We ran vdW-DF-cx on the (010) facet of double perovskite LiLa2SbO6 (11.5 Å film) (remark: doubtful: it includes the strain energy of another functional's geometry) and found that its surface energy is 1.49 J/m².

When orthorhombic ordered Sr0.75Ca0.25PdP (Pmm2) is calculated with r2SCAN meta-GGA, the density of states within about 0.4 eV of the Fermi level is 0.445 states/eV per atom, the shear modulus (Hill average) is 36.05 GPa, the Young's modulus (Hill average) is 94.33 GPa, the Poisson's ratio (Hill average) is 0.308, the longitudinal speed of sound in a polycrystal is 4.872 km/s and the transverse speed of sound in a polycrystal is 2.565 km/s.

When ZnCoTe2O6 (P21/c) is calculated with r2SCAN meta-GGA, the hole mass (harmonic mean over directions) is 5.090 m_e, the shear modulus (Hill average) is 49.94 GPa, the Young's modulus (Hill average) is 127.2 GPa, the largest spin moment on one atom is 2.623 μB, the energy of mixing from CoTeO3 and ZnTeO3 in the Pnma structure is 0.040 meV/atom and the Poisson's ratio (Hill average) is 0.273.

When the (100) facet of monoclinic Y2IrNi (P2_1/m) (10.4 Å film) is calculated with GGA-PBEsol, the calculated band gap is 0.00 eV.

When a neutral niobium-on-tungsten antisite defect (site 3 of 3) in trigonal NbW3S3Se5 (P3m1) (36-atom cell) is calculated with r2SCAN+rVV10, the mean outward shift of the defect site's first shell of neighbours is 0.036 Å and the largest shift of a host atom is 0.043 Å.

When orthorhombic CuAgZnBr4 (P222) is calculated with HLE17, the mean electron mass is 0.38 electron masses.

When monoclinic ordered Zr0.5Ti1.5CoNiGe2 (Pm) is calculated with GGA-PBEsol, the calculated band gap is 0.00 eV.

We ran DFT-LDA on the (010) facet of monoclinic CaPdGe (P2_1/c) (8.6 Å film) and found that its work function is 3.32 eV.